Within r2SCAN meta-GGA, GaAl3O6 (P21) is found to have a net moment of 0.00 μB/atom. AcSi2 (P6/mmm) was studied in DFT (PBEsol), where its volume equals 22.9 Å³/atom.